Relaxed structures from a DFT study of P substituting for Co at the coincidence interface of B20 CoSi(001) with Ta-terminated WC-type TaN(0001)

They can include metastable forms and reference structures, such as a clean host or a free molecule. Learned potentials proposed many of the starting structures, and made any amorphous part.

A periodic cell (Co79N63PSi80Ta84), relaxed in r2SCAN with the first 74 atoms held:
307
Lattice="8.7644 0 0 -4.3822 17.5288 0 -0.3116 -1.0505 22.454" pbc="T T T"
Co 3.882 3.992 0.503
Co -0.502 4.121 0.508
Co 3.947 8.681 0.545
Co -0.561 8.758 0.528
Si 7.466 1.862 0.631
Si 3.067 6.29 0.577
Si -1.336 6.476 0.585
Si 2.982 1.716 0.663
Si 3.086 10.933 0.671
Si -1.466 11.014 0.71
Co -0.606 13.179 0.732
Co -0.593 17.106 0.742
Co 4.016 17.264 0.721
Co 4.055 13.082 0.756
Si 3.081 15.164 0.82
Si 1.692 13.062 0.906
Si -1.637 15.138 0.925
Si 1.684 17.248 0.906
Si 1.688 8.6 0.998
Si 1.69 4.043 1.128
Si 6.053 4.155 1.085
Co 0.833 6.434 1.306
Co 5.19 6.435 1.349
Si 6.054 8.641 1.275
Co 0.816 10.894 1.315
Co 5.2 1.917 1.366
Co 0.803 1.946 1.489
Co 0.853 15.151 1.524
Si -2.711 17.23 1.525
Co 5.17 10.843 1.577
Si -2.705 12.961 1.594
Co -3.662 15.147 1.78
N -0.018 4.941 19.437
N -0.019 -0.039 19.543
N 2.909 -0.026 19.532
N 5.828 0.007 19.532
N 7.292 2.448 19.5
N 1.429 2.474 19.473
N 4.379 2.505 19.486
N 2.913 4.954 19.464
N 5.825 4.983 19.461
N -1.473 7.415 19.494
N 1.437 7.44 19.463
N 4.38 7.473 19.518
N 0.001 9.927 19.483
N 2.921 9.933 19.542
N -2.922 9.959 19.544
N -1.463 12.439 19.6
N 1.44 12.474 19.552
N 4.381 12.469 19.633
N -2.93 14.991 19.624
N 0.008 15.025 19.561
N 2.909 14.967 19.618
Ta -1.467 4.138 20.834
Ta 2.89 1.722 20.862
Ta 2.886 6.648 20.875
Ta -1.422 9.074 20.869
Ta 4.372 -0.806 21.004
Ta 7.263 -0.847 20.96
Ta 0.023 1.628 21.005
Ta 5.803 1.726 21.044
Ta 1.437 4.118 21.017
Ta 4.364 4.226 20.956
Ta 0.008 6.552 20.969
Ta 5.821 6.644 21.05
Ta 1.441 9.048 21.025
Ta 4.381 9.159 21.033
Ta 0.008 11.543 21.02
Ta 2.894 11.606 20.99
Ta -1.439 14.159 20.99
Ta 1.46 -0.855 21.132
Ta 1.414 14.095 21.057
Ta -2.907 11.592 21.153
Ta 4.412 14.145 21.185
Co -1.399 5.431 2.613
Co 2.997 5.392 2.644
Co 7.345 0.985 2.715
Si 3.89 3.236 2.724
Si -0.526 3.276 2.723
Si -0.492 7.715 2.713
Si 3.857 7.691 2.723
Co 2.949 9.821 2.703
Co -1.385 9.874 2.744
Co 3.033 1.003 2.805
Si -0.466 12.081 2.864
Si 3.824 12.059 2.909
Co 2.945 14.141 2.869
Si -0.478 16.374 2.923
Si 3.797 16.426 2.943
Co -1.377 14.19 2.969
Si 0.854 5.47 3.457
Si 5.242 5.47 3.474
Si 0.841 9.866 3.531
Si 5.256 1.038 3.556
Si 0.845 1.064 3.611
Co 1.747 3.211 3.587
Co 6.117 3.211 3.557
Co 1.727 7.622 3.59
Co 6.122 7.628 3.581
Si 5.229 9.852 3.624
Si 0.858 14.185 3.687
Co -2.646 11.976 3.778
Co 1.714 11.963 3.771
Si -3.552 14.2 3.804
Co -2.639 16.338 3.797
Co 1.723 16.319 3.77
Co 3.941 4.137 4.834
Co -0.46 4.152 4.824
Si 3.057 1.895 4.946
Si 7.433 1.903 4.913
Si -1.333 6.291 4.883
Si 3.044 6.28 4.875
Co -0.472 8.53 4.891
Co 3.916 8.514 4.901
Si 3.033 10.633 5.039
Co -0.429 17.276 4.995
Co 3.934 17.276 4.991
Si -1.328 10.649 5.052
Co -0.456 12.872 5.072
Co 3.901 12.861 5.071
Si -1.328 15.022 5.128
Si 3.043 15.021 5.12
Si 1.662 4.086 5.688
Si 6.08 4.082 5.689
Co 5.194 6.336 5.747
Co 0.795 1.942 5.782
Co 5.23 1.934 5.786
Co 0.784 6.325 5.751
Si 1.662 8.458 5.757
Si 6.069 8.46 5.781
Si -2.704 17.226 5.846
Si 1.691 17.193 5.849
Co 0.789 10.673 5.918
Co 5.176 10.683 5.925
Si -2.713 12.815 5.934
Si 1.679 12.8 5.927
Co 0.831 15.037 5.954
Co -3.586 15.071 5.975
Co 7.414 1.013 7.016
Si 3.887 3.244 7.025
Co -1.382 5.377 7.001
Co 2.98 5.385 6.984
Co 3.033 1.008 7.061
Si 3.869 7.61 7.133
Si -0.514 3.236 7.157
Si -0.532 7.596 7.192
Co -1.399 9.734 7.184
Co 2.967 9.732 7.156
Co -1.396 14.128 7.248
Si -0.468 16.383 7.187
Si -0.519 11.969 7.319
Si 3.857 11.966 7.327
Co 2.998 14.128 7.26
Si 3.923 16.456 7.326
Si 5.271 5.441 7.841
Si 0.813 1.011 7.936
Si 5.35 1.089 7.937
Co 1.719 3.167 7.879
Si 0.814 5.385 7.867
Co 6.16 3.196 7.952
Co 1.688 7.539 7.961
Co 6.129 7.524 8.046
Si 0.825 9.752 8.043
Si 5.243 9.786 8.041
Si -3.553 14.229 8.114
Si 0.851 14.187 8.09
Co 1.815 16.342 8.125
Co -2.596 16.375 8.062
Co -2.655 11.932 8.182
Co 1.715 11.889 8.155
Co 3.956 4.13 9.065
Co 4.031 -0.222 9.2
Si 3.066 1.926 9.237
Co -0.541 4.187 9.331
Si 3.005 6.204 9.28
Co 3.896 8.47 9.277
Co -0.496 8.441 9.424
Co -0.475 12.907 9.469
Co 3.891 12.861 9.499
Si -1.323 15.082 9.507
Si 3.013 10.541 9.676
Si -1.352 10.644 9.708
Si 2.984 14.934 9.654
Si 1.904 4.077 9.917
Si -1.377 6.275 9.879
Si 5.958 4.223 10.03
Co 0.864 1.888 10.066
Co 5.091 2.021 10.079
Co 0.908 6.122 10.068
Co 5.034 6.283 10.077
Si 1.737 8.245 10.126
Si 2.116 -0.134 10.15
Si 6.027 -0.131 10.168
Si 7.373 2.312 10.18
Si 5.986 8.376 10.168
Si 1.644 12.77 10.246
Si -2.712 12.943 10.235
Co -3.59 15.35 10.238
Co 0.82 10.496 10.302
Co 5.207 10.615 10.297
Co 0.807 15.176 10.251
P -0.189 -0.103 10.494
Ta 4.326 4.161 12.113
Ta 2.898 6.681 12.149
Ta 2.88 1.635 12.178
Ta -1.449 9.271 12.224
Ta -1.483 14.208 12.229
Ta 5.833 1.63 12.345
Ta 7.302 4.136 12.28
Ta 1.398 4.169 12.294
Ta -0.022 6.715 12.273
Ta 5.857 6.692 12.31
Ta 4.338 9.171 12.254
Ta 2.931 11.665 12.259
Ta -0.007 11.782 12.307
Ta 4.338 14.118 12.322
Ta -0.041 16.705 12.257
Ta -0.036 1.62 12.409
Ta 1.465 9.259 12.398
Ta -2.957 11.7 12.444
Ta 1.453 14.194 12.412
Ta 2.85 16.596 12.382
Ta -2.987 16.66 12.455
N 1.442 2.462 13.748
N 4.351 2.478 13.689
N -0.038 5.033 13.745
N 2.899 5 13.665
N 5.818 4.983 13.69
N -1.476 7.544 13.738
N 1.446 7.508 13.734
N 4.373 7.498 13.726
N 5.802 -0.051 13.793
N -0.047 -0.043 13.849
N 2.894 -0.026 13.768
N 7.281 2.491 13.79
N -0.026 10.045 13.771
N 2.928 10.012 13.789
N 5.826 9.993 13.766
N -1.476 12.53 13.808
N 1.441 12.491 13.81
N 4.369 12.491 13.846
N -2.953 14.967 13.802
N -0.034 15.02 13.777
N 2.908 14.971 13.864
Ta 4.358 4.151 15.116
Ta 2.908 6.658 15.132
Ta -0.024 1.643 15.229
Ta 2.901 1.644 15.161
Ta 5.814 1.641 15.197
Ta 1.441 4.154 15.153
Ta 7.28 4.157 15.167
Ta -0.017 6.671 15.163
Ta 5.825 6.66 15.162
Ta -1.475 9.169 15.181
Ta 1.448 9.164 15.208
Ta 4.372 9.159 15.193
Ta -0.017 11.671 15.227
Ta 2.908 11.664 15.233
Ta -1.479 14.168 15.229
Ta -0.027 16.666 15.212
Ta -2.933 11.665 15.261
Ta 1.44 14.159 15.26
Ta 4.364 14.157 15.267
Ta -2.944 16.658 15.258
Ta 2.896 16.658 15.255
N 1.446 2.479 16.619
N 4.36 2.481 16.604
N 7.278 2.47 16.632
N -0.013 4.98 16.598
N 2.906 4.978 16.581
N 5.816 4.982 16.592
N -1.479 7.481 16.613
N 1.449 7.48 16.61
N 4.368 7.483 16.613
N -0.012 9.988 16.646
N -0.017 -0.041 16.685
N 2.902 -0.033 16.657
N 5.818 -0.031 16.665
N 2.915 9.986 16.658
N 5.828 9.985 16.661
N -1.475 12.493 16.694
N 1.449 12.487 16.688
N 4.37 12.49 16.711
N -2.938 14.985 16.71
N -0.021 14.994 16.686
N 2.909 14.983 16.711
Ta -1.482 4.138 18.03
Ta 1.446 4.141 18.049
Ta 4.366 4.147 18.036
Ta -0.014 6.633 18.048
Ta 2.91 6.637 18.034
Ta -0.019 1.631 18.09
Ta 2.906 1.639 18.053
Ta 5.823 1.641 18.088
Ta 5.825 6.641 18.065
Ta -1.474 9.134 18.066
Ta 1.454 9.137 18.087
Ta 4.375 9.143 18.101
Ta -0.01 11.643 18.119
Ta 2.915 11.643 18.131
Ta -1.47 14.152 18.147
Ta 1.448 14.152 18.147
Ta -0.016 16.669 18.113
Ta 2.904 16.656 18.127
Ta -2.931 11.646 18.163
Ta 4.372 14.148 18.189
Ta -2.937 16.656 18.15

A periodic cell (Co79N63PSi80Ta84), relaxed in r2SCAN with the first 74 atoms held:
307
Lattice="8.7644 0 0 -4.3822 17.5288 0 -0.3116 -1.0505 22.454" pbc="T T T"
Co 3.882 3.992 0.503
Co -0.502 4.121 0.508
Co 3.947 8.681 0.545
Co -0.561 8.758 0.528
Si 7.466 1.862 0.631
Si 3.067 6.29 0.577
Si -1.336 6.476 0.585
Si 2.982 1.716 0.663
Si 3.086 10.933 0.671
Si -1.466 11.014 0.71
Co -0.606 13.179 0.732
Co -0.593 17.106 0.742
Co 4.016 17.264 0.721
Co 4.055 13.082 0.756
Si 3.081 15.164 0.82
Si 1.692 13.062 0.906
Si -1.637 15.138 0.925
Si 1.684 17.248 0.906
Si 1.688 8.6 0.998
Si 1.69 4.043 1.128
Si 6.053 4.155 1.085
Co 0.833 6.434 1.306
Co 5.19 6.435 1.349
Si 6.054 8.641 1.275
Co 0.816 10.894 1.315
Co 5.2 1.917 1.366
Co 0.803 1.946 1.489
Co 0.853 15.151 1.524
Si -2.711 17.23 1.525
Co 5.17 10.843 1.577
Si -2.705 12.961 1.594
Co -3.662 15.147 1.78
N -0.018 4.941 19.437
N -0.019 -0.039 19.543
N 2.909 -0.026 19.532
N 5.828 0.007 19.532
N 7.292 2.448 19.5
N 1.429 2.474 19.473
N 4.379 2.505 19.486
N 2.913 4.954 19.464
N 5.825 4.983 19.461
N -1.473 7.415 19.494
N 1.437 7.44 19.463
N 4.38 7.473 19.518
N 0.001 9.927 19.483
N 2.921 9.933 19.542
N -2.922 9.959 19.544
N -1.463 12.439 19.6
N 1.44 12.474 19.552
N 4.381 12.469 19.633
N -2.93 14.991 19.624
N 0.008 15.025 19.561
N 2.909 14.967 19.618
Ta -1.467 4.138 20.834
Ta 2.89 1.722 20.862
Ta 2.886 6.648 20.875
Ta -1.422 9.074 20.869
Ta 4.372 -0.806 21.004
Ta 7.263 -0.847 20.96
Ta 0.023 1.628 21.005
Ta 5.803 1.726 21.044
Ta 1.437 4.118 21.017
Ta 4.364 4.226 20.956
Ta 0.008 6.552 20.969
Ta 5.821 6.644 21.05
Ta 1.441 9.048 21.025
Ta 4.381 9.159 21.033
Ta 0.008 11.543 21.02
Ta 2.894 11.606 20.99
Ta -1.439 14.159 20.99
Ta 1.46 -0.855 21.132
Ta 1.414 14.095 21.057
Ta -2.907 11.592 21.153
Ta 4.412 14.145 21.185
Co -1.411 5.436 2.615
Co 2.984 5.4 2.647
Co 7.339 0.99 2.734
Si 3.873 3.234 2.72
Si -0.55 3.269 2.719
Si -0.501 7.732 2.704
Si 3.849 7.708 2.714
Co 2.941 9.841 2.705
Co -1.393 9.89 2.746
Co 3.01 1.007 2.827
Si -0.474 12.098 2.868
Si 3.817 12.076 2.912
Co 2.936 14.158 2.883
Si -0.492 16.383 2.939
Co -1.392 14.205 2.98
Si 3.792 16.432 2.965
Si 0.828 5.483 3.437
Si 5.217 5.48 3.466
Si 0.833 9.893 3.53
Si 5.233 1.044 3.573
Si 0.83 1.072 3.645
Co 1.724 3.199 3.574
Co 6.088 3.22 3.561
Co 1.714 7.647 3.575
Co 6.108 7.652 3.573
Si 5.219 9.878 3.626
Si 0.842 14.21 3.704
Co -2.659 12.001 3.785
Co 1.702 11.992 3.781
Si -3.564 14.221 3.819
Co 1.706 16.338 3.8
Co -2.662 16.36 3.824
Co -0.509 4.143 4.822
Co 3.882 4.143 4.845
Si 7.391 1.879 4.928
Si -1.342 6.322 4.852
Si 3.037 6.326 4.859
Co 3.898 8.545 4.891
Co -0.484 8.556 4.883
Co 8.303 -0.221 5.039
Si 3.025 1.912 4.986
Si 3.019 10.667 5.045
Co -0.469 17.291 5.037
Si -1.339 10.681 5.051
Co -0.477 12.9 5.084
Co 3.887 12.889 5.083
Si 3.013 15.031 5.139
Si -1.35 15.043 5.155
Si 1.657 4.184 5.573
Si 5.994 4.137 5.657
Co 0.784 6.348 5.723
Co 5.172 6.377 5.714
Si 1.651 8.5 5.743
Co 5.199 1.94 5.803
Si 6.055 8.501 5.768
Co 0.774 10.708 5.92
Co 5.158 10.718 5.927
Si 1.655 12.835 5.941
Si -2.728 17.232 5.894
Si 1.649 17.208 5.887
Co 0.79 2.049 5.996
Si -2.725 12.843 5.952
Co -3.612 15.096 6.017
Co 0.79 15.074 5.997
Si -0.838 3.276 6.966
Co 2.945 5.413 6.973
Co -1.438 5.459 6.961
Co 2.97 1.048 7.125
Co 7.33 1.003 7.103
Si 3.877 3.258 7.072
Si 3.861 7.666 7.114
Si -0.557 7.664 7.155
Co -1.417 9.779 7.177
Co 2.951 9.774 7.161
Si -0.537 12.006 7.334
Co -1.428 14.166 7.291
Co 2.957 14.157 7.285
Si -0.527 16.404 7.281
Si 3.839 12.003 7.35
Si 3.815 16.389 7.365
Si 5.262 5.528 7.824
Si 0.722 5.561 7.865
Co 1.669 7.6 7.945
Si 0.703 0.914 8.017
Si 5.242 1.091 7.982
P 1.17 3.187 8.009
Co 6.064 3.189 7.983
Co 6.115 7.584 8.03
Si 0.803 9.789 8.048
Si 5.226 9.822 8.043
Si 0.834 14.219 8.144
Co -2.685 16.402 8.143
Co 1.696 11.922 8.172
Co -2.67 11.957 8.199
Si -3.582 14.229 8.156
Co 1.736 16.373 8.199
Co 4.05 4.201 9.054
Si 3.073 2.036 9.204
Co -0.607 4.18 9.174
Si 3.022 6.26 9.198
Co 3.895 -0.14 9.32
Co 3.881 8.493 9.277
Co -0.516 8.46 9.422
Co -0.506 12.939 9.489
Co 3.847 12.93 9.528
Si -1.371 15.158 9.613
Co 8.245 -0.11 9.664
Si 2.994 10.563 9.677
Si -1.367 10.677 9.742
Si -1.366 6.286 9.934
Si 2.992 15.093 9.88
Si 7.383 2.115 9.998
Co 0.967 2.292 10.005
Si 6.013 4.25 10.035
Co 5.046 2.127 10.123
Co 0.934 6.05 10.064
Co 5.037 6.333 10.082
Si 1.709 8.223 10.134
Si 5.969 -0.062 10.215
Si 1.773 0.06 10.161
Si 2.257 4.215 10.173
Si 5.984 8.404 10.16
Co 0.807 10.493 10.308
Co 5.185 10.635 10.3
Si 1.616 12.782 10.256
Si -2.745 12.969 10.252
Co -3.523 15.249 10.33
Co 0.734 15.188 10.313
Ta 2.9 1.609 12.143
Ta 4.366 4.155 12.127
Ta 2.906 6.657 12.134
Ta 7.344 4.093 12.236
Ta -1.43 9.255 12.227
Ta -1.456 14.177 12.246
Ta -0.013 1.547 12.27
Ta 5.855 1.606 12.33
Ta -0.003 6.713 12.272
Ta 5.882 6.673 12.302
Ta 4.347 9.152 12.256
Ta 2.935 11.646 12.26
Ta 0.003 11.76 12.316
Ta 4.357 14.083 12.335
Ta 2.922 16.58 12.29
Ta -0.014 16.688 12.28
Ta 1.403 4.14 12.364
Ta 1.481 9.245 12.4
Ta -2.932 11.668 12.448
Ta 1.483 14.18 12.419
Ta -2.972 16.607 12.422
N 1.452 2.426 13.713
N 4.368 2.465 13.674
N 7.315 2.461 13.745
N -0.033 5.022 13.742
N 2.919 4.984 13.672
N 5.842 4.961 13.674
N -1.458 7.528 13.736
N 1.462 7.493 13.735
N 4.386 7.483 13.721
N -0.017 -0.075 13.812
N 5.828 -0.07 13.77
N 2.904 -0.042 13.757
N -0.011 10.03 13.777
N 2.944 9.998 13.792
N 5.84 9.973 13.772
N -1.462 12.512 13.82
N 1.456 12.48 13.814
N -2.93 14.945 13.806
N -0.013 15.001 13.781
N 2.933 14.965 13.84
N 4.387 12.469 13.853
Ta 2.913 1.628 15.144
Ta 4.374 4.134 15.112
Ta 7.294 4.136 15.147
Ta 2.92 6.644 15.131
Ta -0.01 1.622 15.184
Ta 5.832 1.626 15.179
Ta 1.451 4.135 15.156
Ta 5.838 6.644 15.158
Ta -0.006 6.656 15.163
Ta 4.383 9.144 15.193
Ta -1.463 9.155 15.184
Ta 1.46 9.151 15.21
Ta -0.004 11.66 15.232
Ta 2.921 11.652 15.234
Ta -1.464 14.155 15.234
Ta -2.929 16.645 15.242
Ta 2.912 16.648 15.225
Ta -0.011 16.656 15.206
Ta -2.921 11.65 15.265
Ta 4.379 14.144 15.266
Ta 1.455 14.15 15.258
N 2.911 -0.04 16.648
N 1.451 2.462 16.606
N 4.371 2.469 16.595
N 7.293 2.457 16.613
N -0.007 4.967 16.594
N 2.915 4.967 16.58
N 5.828 4.969 16.585
N -1.471 7.469 16.611
N 1.457 7.469 16.609
N 4.377 7.471 16.611
N -0.004 9.978 16.648
N -0.01 -0.047 16.667
N 5.832 -0.039 16.653
N 2.923 9.977 16.659
N 5.836 9.974 16.663
N -1.467 12.485 16.698
N 1.458 12.48 16.689
N 4.378 12.48 16.713
N -2.929 14.979 16.707
N -0.01 14.988 16.685
N 2.919 14.979 16.704
Ta 2.91 1.634 18.046
Ta -1.477 4.13 18.024
Ta 1.45 4.133 18.047
Ta 4.371 4.139 18.033
Ta -0.01 6.626 18.047
Ta 2.915 6.63 18.034
Ta -0.015 1.625 18.077
Ta 5.829 1.636 18.079
Ta 5.83 6.634 18.063
Ta -1.47 9.128 18.067
Ta 1.458 9.132 18.088
Ta 4.379 9.137 18.102
Ta -0.005 11.638 18.12
Ta 2.919 11.639 18.132
Ta -1.466 14.149 18.148
Ta 1.454 14.15 18.146
Ta -2.933 16.654 18.143
Ta -0.01 16.666 18.109
Ta 2.91 16.654 18.118
Ta -2.927 11.642 18.164
Ta 4.377 14.145 18.187

A periodic cell (Co79N63PSi80Ta84), relaxed in r2SCAN with the first 74 atoms held:
307
Lattice="8.7644 0 0 -4.3822 17.5288 0 -0.3116 -1.0505 22.454" pbc="T T T"
Co 3.882 3.992 0.503
Co -0.502 4.121 0.508
Co 3.947 8.681 0.545
Co -0.561 8.758 0.528
Si 7.466 1.862 0.631
Si 3.067 6.29 0.577
Si -1.336 6.476 0.585
Si 2.982 1.716 0.663
Si 3.086 10.933 0.671
Si -1.466 11.014 0.71
Co -0.606 13.179 0.732
Co -0.593 17.106 0.742
Co 4.016 17.264 0.721
Co 4.055 13.082 0.756
Si 3.081 15.164 0.82
Si 1.692 13.062 0.906
Si -1.637 15.138 0.925
Si 1.684 17.248 0.906
Si 1.688 8.6 0.998
Si 1.69 4.043 1.128
Si 6.053 4.155 1.085
Co 0.833 6.434 1.306
Co 5.19 6.435 1.349
Si 6.054 8.641 1.275
Co 0.816 10.894 1.315
Co 5.2 1.917 1.366
Co 0.803 1.946 1.489
Co 0.853 15.151 1.524
Si -2.711 17.23 1.525
Co 5.17 10.843 1.577
Si -2.705 12.961 1.594
Co -3.662 15.147 1.78
N -0.018 4.941 19.437
N -0.019 -0.039 19.543
N 2.909 -0.026 19.532
N 5.828 0.007 19.532
N 7.292 2.448 19.5
N 1.429 2.474 19.473
N 4.379 2.505 19.486
N 2.913 4.954 19.464
N 5.825 4.983 19.461
N -1.473 7.415 19.494
N 1.437 7.44 19.463
N 4.38 7.473 19.518
N 0.001 9.927 19.483
N 2.921 9.933 19.542
N -2.922 9.959 19.544
N -1.463 12.439 19.6
N 1.44 12.474 19.552
N 4.381 12.469 19.633
N -2.93 14.991 19.624
N 0.008 15.025 19.561
N 2.909 14.967 19.618
Ta -1.467 4.138 20.834
Ta 2.89 1.722 20.862
Ta 2.886 6.648 20.875
Ta -1.422 9.074 20.869
Ta 4.372 -0.806 21.004
Ta 7.263 -0.847 20.96
Ta 0.023 1.628 21.005
Ta 5.803 1.726 21.044
Ta 1.437 4.118 21.017
Ta 4.364 4.226 20.956
Ta 0.008 6.552 20.969
Ta 5.821 6.644 21.05
Ta 1.441 9.048 21.025
Ta 4.381 9.159 21.033
Ta 0.008 11.543 21.02
Ta 2.894 11.606 20.99
Ta -1.439 14.159 20.99
Ta 1.46 -0.855 21.132
Ta 1.414 14.095 21.057
Ta -2.907 11.592 21.153
Ta 4.412 14.145 21.185
Co -1.411 5.433 2.614
Co 2.982 5.396 2.644
Co 7.328 0.99 2.729
Si 3.871 3.236 2.727
Si -0.545 3.272 2.728
Si -0.501 7.726 2.705
Si 3.847 7.702 2.713
Co 2.938 9.84 2.702
Co -1.394 9.891 2.743
Co 3.012 1.009 2.818
Si -0.475 12.101 2.866
Si 3.816 12.078 2.909
Co 2.931 14.16 2.881
Si -0.493 16.387 2.941
Co -1.394 14.207 2.98
Si 3.786 16.434 2.963
Si 0.837 5.477 3.456
Si 5.225 5.475 3.472
Si 0.831 9.894 3.526
Si 5.23 1.048 3.577
Si 0.815 1.072 3.629
Co 1.722 3.217 3.595
Co 6.096 3.211 3.569
Co 1.713 7.642 3.577
Co 6.109 7.647 3.567
Si 5.22 9.877 3.621
Si 0.839 14.219 3.706
Co -2.661 12.005 3.783
Co 1.699 11.999 3.775
Si -3.567 14.226 3.818
Co 1.701 16.347 3.801
Co -2.666 16.364 3.819
Co -0.494 4.16 4.829
Co 3.902 4.151 4.836
Si -1.352 6.311 4.861
Si 3.02 6.301 4.859
Co 3.893 8.547 4.877
Co -0.491 8.557 4.872
Co 3.906 -0.229 5.038
Co 8.263 -0.227 5.039
Si 3.02 1.91 4.965
Si 7.384 1.907 4.957
Si -1.343 10.683 5.044
Si 3.015 10.671 5.033
Co -0.483 12.909 5.079
Co 3.88 12.897 5.078
Si 3.005 15.044 5.141
Si -1.358 15.054 5.155
Si 1.624 4.109 5.699
Si 6.033 4.099 5.689
Co 0.761 6.351 5.733
Co 5.172 6.368 5.724
Si 1.639 8.5 5.731
Co 0.759 1.97 5.811
Co 5.177 1.95 5.817
Si 6.058 8.496 5.756
Co 0.768 10.717 5.907
Co 5.155 10.725 5.915
Si 1.649 12.846 5.935
Si -2.73 12.854 5.947
Si -2.752 17.246 5.882
Si 1.648 17.233 5.896
Co -3.621 15.104 6.013
Co 0.779 15.09 5.999
Si 3.817 3.276 7.042
Co -1.422 5.421 6.967
Co 2.96 5.417 6.967
Co 2.948 1.062 7.119
Co 7.343 1.057 7.137
Si -0.578 3.287 7.119
Si 3.867 7.697 7.064
Co 2.943 9.786 7.143
Si -0.563 7.633 7.163
Co -1.417 9.775 7.163
Si -0.543 12.014 7.324
Si 3.837 12.014 7.338
Co -1.434 14.178 7.291
Co 2.952 14.169 7.281
Si -0.545 16.429 7.278
Si 3.815 16.426 7.353
Si 5.265 5.492 7.822
Si 0.746 1.075 7.931
Si 0.787 5.428 7.859
Co 1.639 7.608 7.913
Si 5.218 1.122 7.98
Co 1.614 3.18 7.993
Co 6.098 3.223 7.961
Co 6.11 7.577 8.019
Si 0.793 9.801 8.028
Si 5.237 9.837 8.025
Si -3.587 14.246 8.146
Si 0.827 14.228 8.136
Co -2.708 16.432 8.132
Co 1.691 11.933 8.16
Co -2.67 11.967 8.191
Co 1.721 16.384 8.18
Co 3.969 4.193 9.075
Si 3.069 6.385 9.056
Co -0.595 4.212 9.244
Co 3.896 8.522 9.249
Co 3.876 -0.13 9.332
Si 3.053 2.011 9.28
Co -0.519 8.477 9.409
Co 8.274 -0.061 9.543
Co -0.508 12.943 9.484
Co 3.849 12.941 9.516
Si -1.378 15.158 9.591
Si 3.001 10.593 9.654
Si -1.366 10.684 9.74
Si 7.332 2.063 9.897
Si -1.366 6.309 9.907
Si 2.983 15.096 9.854
Si 6.004 4.25 10.016
Co 5.048 2.119 10.125
Co 0.951 6.155 10.06
Co 5.036 6.345 10.059
Si 1.732 8.302 10.093
Si 5.972 -0.087 10.201
Si 1.745 -0.045 10.163
Si 0.904 2.798 10.169
Si 5.984 8.413 10.154
Si 1.617 12.788 10.249
Si -2.746 12.97 10.249
Co 0.815 10.503 10.295
Co 5.186 10.648 10.286
Co -3.537 15.25 10.317
Co 0.728 15.191 10.311
P 2.533 4.723 10.456
Ta 2.919 1.587 12.132
Ta 4.402 4.142 12.154
Ta 7.349 4.08 12.23
Ta 2.905 6.665 12.172
Ta 4.345 9.164 12.248
Ta -1.434 9.252 12.226
Ta -1.46 14.177 12.247
Ta -0.014 1.532 12.254
Ta 5.866 1.592 12.322
Ta -0.007 6.718 12.273
Ta 5.888 6.677 12.296
Ta 2.934 11.646 12.257
Ta 0.005 11.756 12.314
Ta 4.359 14.083 12.331
Ta 2.937 16.577 12.275
Ta -0.006 16.678 12.286
Ta 1.401 4.116 12.359
Ta 1.478 9.243 12.402
Ta -2.935 11.667 12.447
Ta 1.482 14.175 12.415
Ta -2.962 16.607 12.44
N 1.456 2.424 13.722
N 4.377 2.453 13.677
N 7.322 2.451 13.741
N -0.022 5.007 13.743
N 2.927 4.985 13.686
N 5.849 4.956 13.672
N -1.457 7.526 13.734
N 1.458 7.495 13.744
N 4.387 7.484 13.719
N -0.017 -0.076 13.806
N 5.837 -0.078 13.769
N 2.912 -0.048 13.761
N -0.012 10.031 13.777
N 2.94 9.998 13.789
N 5.839 9.973 13.77
N -1.461 12.511 13.817
N 1.455 12.478 13.812
N -2.931 14.941 13.811
N -0.012 14.997 13.782
N 2.933 14.965 13.834
N 4.386 12.467 13.852
Ta 2.918 1.626 15.148
Ta 4.378 4.13 15.117
Ta 7.298 4.133 15.146
Ta 2.922 6.642 15.137
Ta -0.005 1.62 15.182
Ta 5.839 1.62 15.178
Ta 1.456 4.132 15.166
Ta 5.84 6.642 15.156
Ta -0.004 6.652 15.163
Ta 4.383 9.142 15.191
Ta -1.463 9.153 15.183
Ta 1.459 9.15 15.211
Ta -0.005 11.659 15.231
Ta 2.92 11.65 15.233
Ta -1.464 14.153 15.235
Ta -2.926 16.643 15.245
Ta 2.914 16.645 15.223
Ta -0.007 16.653 15.207
Ta -2.922 11.65 15.264
Ta 1.456 14.148 15.256
Ta 4.379 14.142 15.265
N 2.914 -0.042 16.649
N 1.453 2.459 16.608
N 4.375 2.466 16.596
N 7.296 2.454 16.612
N -0.006 4.965 16.595
N 2.919 4.966 16.583
N 5.831 4.967 16.585
N -1.47 7.468 16.61
N 1.457 7.468 16.611
N 4.379 7.471 16.611
N -0.004 9.977 16.648
N -0.008 -0.049 16.667
N 5.835 -0.042 16.653
N 2.924 9.976 16.659
N 5.836 9.973 16.661
N -1.467 12.484 16.697
N 1.458 12.479 16.688
N 4.378 12.479 16.712
N -2.928 14.977 16.707
N -0.009 14.986 16.685
N 2.92 14.977 16.702
Ta 2.912 1.632 18.047
Ta -1.476 4.128 18.023
Ta 1.451 4.131 18.048
Ta 4.373 4.138 18.035
Ta -0.01 6.625 18.047
Ta 2.915 6.63 18.036
Ta -0.013 1.623 18.077
Ta 5.831 1.634 18.079
Ta 5.831 6.634 18.063
Ta -1.47 9.128 18.066
Ta 1.458 9.132 18.088
Ta 4.379 9.136 18.101
Ta -0.005 11.638 18.12
Ta 2.919 11.638 18.131
Ta -1.465 14.148 18.148
Ta 1.454 14.149 18.145
Ta -2.932 16.653 18.144
Ta -0.008 16.665 18.109
Ta 2.911 16.652 18.117
Ta -2.927 11.641 18.164
Ta 4.377 14.144 18.187
